{"formula": "Zn4RhZr5", "sg": "P4/mmm", "case": "(110) slab, 7.0-Å-thick slab", "xc": "GGA-PBEsol", "WF [eV]": 4.13}
{"formula": "AuScBaSe3", "sg": "P21/m", "xc": "HSE06 hybrid DFT", "V/N [Å^3/atom]": 25.8}